DFT results

1. β-Si3N4(0001) at a coverage of 6.0 F nm⁻² plus 6.0 NH nm⁻², ligand transfer F* + In(CH3)3 → CH3* + InF(CH3)2, which hands CH3 to a top Si atom (originally bonded to 3 N and 1 F), 1.50 nm² cell: r²SCAN+rVV10 (remark: this method missed its lab check on barriers; a higher saddle may lie on the way) intrinsic activation energy (relative to the adsorbed reactant) 1.76 eV, saddle-point energy relative to the separated reactants 1.17 eV, ETS − E_products(ads) 1.59 eV, overall activation barrier including product desorption (maximum energy increase from any state to a subsequent one) 1.76 eV
2. α-cristobalite SiO2(101) with 4.9 single silanols per nm², reaction O-SiH2(SiH3)* + O3 → O-SiH(SiH3)(OOOH)* (oxidant's insertion; following O-H* + Si3H8 → O-SiH2(SiH3)* + SiH4; the grafted Si is bonded to one O of the surface), 1.63 nm² cell: r²SCAN+rVV10 (remark: not checked against measurements; one determinant describes ozone poorly) activation barrier from the adsorbed state 0.22 eV, ΔETS with reactants at infinite separation as reference -0.18 eV, reverse activation energy 3.56 eV, Ea,overall (largest energy increase from any state to a later one) 0.22 eV
3. bare Ge(100), with buckled dimers (p(2×2)), reaction AlCl3 → AlCl2* + Cl* (dissociative adsorption), 1.28 nm² cell: RPBE//r²SCAN+rVV10 (remark: r2SCAN+rVV10 missed its lab check on barriers; the saddle may be that of another motion) activation barrier from the adsorbed state 0.43 eV, ΔETS with reactants at infinite separation as reference -0.43 eV, reverse activation energy -0.12 eV, Ea,overall (largest energy increase from any state to a later one) 0.55 eV
4. bare p(2×2)-reconstructed Si0.5Ge0.5(100) with buckled dimers, etch step PF3(g) → F (on 1 Si) + PF2 (on 1 Ge) (PF3 breaking its P-F bond), 1.22 nm² cell: rev-vdW-DF2//r²SCAN+rVV10 (remark: not checked against measurements; a higher saddle may lie on the way; one random arrangement of the alloy) energy barrier from the adsorbed reactants to the transition state 0.45 eV, saddle-point energy relative to the separated-reactant asymptote -0.21 eV, reverse activation energy 1.06 eV
5. otherwise clean GaN(10-10), reaction H2O(g) + Cl* → OH* + HCl(g) (exchange with a surface group; the molecule's H atom bonds to the surface group's Cl atom, and the rest of the molecule stays on the surface) at a surface Ga atom, a neighbouring N bears H, 1.32 nm² cell: RPBE//r²SCAN+rVV10 (remark: not checked against measurements; no saddle was found) activation barrier from the adsorbed state 2.05 eV
6. clean Si(001)-2×1, strained by +1.5% in its plane, reaction Ge2H6(g) → GeH3* + GeH3* (dissociative adsorption; the two halves go to facing atoms of two dimer rows) at whichever two nearby dimer atoms give the lowest path (bare Si and bare Si), 2.44 nm² cell: rev-vdW-DF2//r²SCAN+rVV10 (remark: r2SCAN+rVV10 missed its lab check on barriers; a barrierless path may exist; a spin crossing wasn't calculated; the path was followed in a higher electronic state) activation barrier from the adsorbed state 0.64 eV